r2SCAN+rVV10 with HSE06 band edges run on Ag2GeTe2S [Cmc2_1, No. 36], S antisite on the Ge site (S_Ge), in the growth limit that most favours this defect (remark: further charges may be stable) finished: formation energy (charge 0, Fermi level at VBM) = 1.97 eV, formation energy (charge -1, Fermi level at VBM) = 2.03 eV, formation energy (charge -2, Fermi level at VBM) = 2.58 eV
r2SCAN+rVV10 with HSE06 band edges run on beta-PbO, O vacancy (V_O), in the growth limit that most favours this defect (remark: further charges may be stable) finished: formation energy (charge +2, Fermi level at VBM) = -2.73 eV, formation energy (charge +1, Fermi level at VBM) = -0.79 eV, formation energy (charge 0, Fermi level at VBM) = 1.09 eV, formation energy (charge -1, Fermi level at VBM) = 4.47 eV, formation energy (charge -2, Fermi level at VBM) = 7.23 eV, formation energy (charge -3, Fermi level at VBM) = 10.27 eV
r2SCAN with HSE06 band edges run on Cu3PSe4 [Pmn2_1, No. 31], substitutional Br impurity at the Se site (Br_Se), Wyckoff site 4b, x = 0.24, y = 0.66, z = 0.62, growth conditions minimizing the defect formation energy finished: formation energy (charge -1, Fermi level at VBM) = 1.84 eV
r2SCAN+rVV10 with HSE06 band edges run on C6H6N4O3Pb [P-1], F on O's site, site 2i at 0.21 0.11 0.02, in equilibrium with the phases into which the crystal would decompose finished: formation energy (charge +1, Fermi level at VBM) = -0.76 eV, formation energy (charge 0, Fermi level at VBM) = 1.39 eV, formation energy (charge -1, Fermi level at VBM) = 4.54 eV
r2SCAN with HSE06 band edges run on InGaO3 [R-3, No. 148], Ga antisite on the In site (Ga_In), in the growth limit that most favours this defect finished: formation energy (charge +2, Fermi level at VBM) = -0.20 eV, formation energy (charge +1, Fermi level at VBM) = -0.61 eV, formation energy (charge 0, Fermi level at VBM) = 0.18 eV
r2SCAN with HSE06 band edges run on RhSbSe [P2_13, No. 198], substitutional F impurity at the Se site (F_Se), in the growth limit that most favours this defect (remark: further charges may be stable) finished: formation energy (charge +1, Fermi level at VBM) = 0.67 eV, formation energy (charge 0, Fermi level at VBM) = 1.81 eV
r2SCAN with HSE06 band edges run on KScO2 [R-3m, No. 166], substitutional Pm impurity at the Sc site (Pm_Sc), in the growth limit that most favours this defect finished: formation energy (charge 0, Fermi level at VBM) = 0.81 eV
r2SCAN+rVV10 with HSE06 band edges run on ordered Mg0.2Cd0.8Se [I-4, No. 82], Se antisite on the Cd site (Se_Cd), in the growth limit that most favours this defect finished: formation energy (charge +2, Fermi level at VBM) = 0.77 eV, formation energy (charge +1, Fermi level at VBM) = 1.06 eV, formation energy (charge 0, Fermi level at VBM) = 1.67 eV, formation energy (charge -1, Fermi level at VBM) = 3.32 eV, formation energy (charge -2, Fermi level at VBM) = 5.08 eV